Computed values

With PBEsol, we obtain for Mg<sub>3</sub>BAsO<sub>3</sub> (P6<sub>3</sub>/mmc) (remark: doubtful) an average ε<sub>∞</sub> of 7.335 and a zero-frequency electronic refractive index (directional average) of 2.708.
Experimentally, unstrained CdSe (hexagonal, 6mm, P63mc) has a refractive index of 2.54 (at 1150 nm, uniaxial). Experimentally, unstrained CdSe (hexagonal, point group 6mm, P63mc) has a thermal conductivity of 6.2 W/(m K) (single crystal, in the basal plane, 293 K) and a thermal conductivity of 6.9 W/(m K) (single crystal, along c, 293 K). Experimentally, unstrained CdSe (wurtzite, P63mc) has an electronic permittivity of 6.1 (averaged) and a thermal conductivity of 6.2 W/(m K) (single crystal). With r2SCAN, we obtain for wurtzite CdSe (-1.5% uniaxial strain along [11-20]) (remark: doubtful) an average ε<sub>∞</sub> of 6.401, an orientation-averaged phonon thermal conductivity at 300 K of 7.690 W/m-K, a 300 K lattice thermal conductivity (LTC) transverse to the c axis of 7.499 W/m-K, a lattice thermal conductivity in the c direction at 300 K of 8.071 W/m-K, a κ<sub>l</sub>,avg (300 K, no isotope scattering) of 7.886 W/m-K and a zero-frequency electronic refractive index (directional average) of 2.530.
With PBEsol, we obtain for GaBiSSe<sub>3</sub> (P1) (remark: doubtful) an average ε<sub>∞</sub> of 8.608 and a zero-frequency electronic refractive index (directional average) of 2.934.
Calculations on BaSrScNbO<sub>6</sub> (Cm) (+0.5% biaxial strain in the (001) plane) with PBEsol yield an average ε<sub>∞</sub> of 5.114 and a zero-frequency electronic refractive index (directional average) of 2.261.
With r2SCAN+D3(BJ), we obtain for Ca<sub>2</sub>SiSe<sub>4</sub> (Ama2) an average ε<sub>∞</sub> of 5.429 and a zero-frequency electronic refractive index (directional average) of 2.330.
With r2SCAN+D4, we obtain for Ag<sub>2</sub>InAlSeS<sub>3</sub> (P1) an average ε<sub>∞</sub> of 6.077 and a zero-frequency electronic refractive index (directional average) of 2.465.
With PBEsol, we obtain for CdZnSnSe<sub>4</sub> (I-4) (+2% biaxial strain in the (001) plane) (remark: doubtful) an average ε<sub>∞</sub> of 8.711 and a zero-frequency electronic refractive index (directional average) of 2.951.
Calculations on LaBiO<sub>4</sub> (C2/c) with PBEsol (remark: doubtful) yield an average ε<sub>∞</sub> of 5.796 and a zero-frequency electronic refractive index (directional average) of 2.407.